Within r2SCAN + T-matrix and Boltzmann transport, iridium replacing zinc in ZnInGaO4 (indium gallium zinc oxide) (R3m, rhombohedral) (ordered model, charge +3, no free-carrier scattering, 1e20 defects/cm³) (remark: this method missed its lab check on dopants that give free carriers; the defect's scattering is probably a little low; the real, disordered material conducts heat much less well) is found to have a mean defect-induced phonon scattering rate at 0.5 THz of 0.062 ns⁻¹, a mean defect-induced phonon scattering rate at 1 THz of 1.4 ns⁻¹, a mean defect-induced phonon scattering rate at 1.5 THz of 11 ns⁻¹, a mean defect-induced phonon scattering rate at 2 THz of 77 ns⁻¹, a mean defect-induced phonon scattering rate at 3 THz of 120 ns⁻¹ and a mean defect-induced phonon scattering rate at 4 THz of 130 ns⁻¹. Indium diffusion by exchange with a vacancy in Hf (hafnium) (P63/mmc, hexagonal) (on Hf's site, paired with a vacancy of Hf) was studied in r2SCAN (remark: this method missed its lab check on differences between solutes), where its activation energy of diffusion with equilibrium vacancies equals 3.50 eV and its Ea for diffusion at constant cv equals 0.98 eV. Sc on Hf's site in HfO2 (Pca21) (net spin 1 μB at charge 0 and 0 μB at charge -1) was studied in HSE06 (remark: the same atoms are lower as another defect; from an extrapolated curve; such values missed their lab check), where its energy released on relaxing charge state 0 from the equilibrium geometry of charge state -1 to its own equals 1.04 eV and its Huang–Rhys factor in charge state 0, starting from the geometry of charge state -1 equals 30. The band of the O-H stretch of OH bonded to Si (one mode per cell) at the reacting site before the step O-SiMe3* + Si2Cl6 → O-Si(SiCl3)Cl2* + SiMe3Cl (earlier: SiMe3(NMe2) binds at O-H and loses NMe2 as HNMe2; SiCl3 = trichlorosilyl) on α-cristobalite SiO2(101) with 4.9 single silanols per nm² (1.6 nm² cell) was studied in r2SCAN+rVV10 (remark: not checked against measurements), where its absolute IR intensity A per cell (E-field perpendicular to the surface) equals 31 km/mol. aqueous-phase [Zr(C3H3O4)(OH)(H2O)4]2+ (pentagonal bipyramidal, singlet, ligand bound by 2 carboxyl O, protonated at carboxyl O; ligand, in any protonation state: malonate) was studied in B3LYP-D4/C-PCM with no outer waters, where its bond distance from zirconium to the nearest carboxyl oxygen of the ligand equals 2.094 angstrom, its longest bond distance between Zr and a carboxyl O of the ligand equals 2.229 angstrom, its length of the Zr–O(H) bond equals 1.904 angstrom, its shortest bond distance between zirconium and an aqua ligand equals 2.249 angstrom and its longest Zr–O(aqua) distance equals 2.289 angstrom. the Cl dopant at the O site of amorphous Ga-Zn-O with cation ratio Ga:Zn = 2:1 (at an O site originally bonded to Ga at 1.87 Å, Ga at 1.90 Å, Ga at 1.94 Å) was studied in HSE06 (remark: a learned potential made the glass; not checked against measurements; one site in one model), where its Fermi level, counted upwards from the conduction band minimum, at which the ion takes two electrons and parts into a neutral O vacancy and a distant ion (charge +1) equals -0.15 eV. An O atom (bonded to 1 In and 2 Ga; 2.34 Å from the defect) at interstitial H (charge -1; as H on metal; nearest metals Ga at 1.7 Å, In at 1.9 Å, Zn at 2.8 Å, Zn at 2.9 Å and Zn at 3.2 Å) in amorphous mixed oxide of indium, gallium and zinc in the atomic proportions 1:1:2 was studied in r2SCAN (remark: not checked against measurements; a learned potential made the glass; usually not the lowest form at this charge; without the cell's charged background, about 0.2 eV higher per unit of positive charge; with the core hole its sign may differ), where its initial-state chemical shift of the O 1s binding energy from its mean in the defect-free film equals -0.03 eV and its defect-induced initial-state shift in the O 1s binding energy of the same atom equals -0.49 eV. Within r2SCAN, Ge on Y's site in cubic Y2O3 (Ia-3) (on the Y site with 6 O neighbours at a mean 2.28 Å, net spin 0 μB at charge -1 and 1 μB at charge -2, in a metastable form at charge -1) (remark: one vibration describes it poorly; the host also self-traps holes; from an extrapolated curve; such barriers missed their lab check, and real ones can be far lower) is found to have a Marcus hole-capture barrier, q = -2 of 1.20 eV.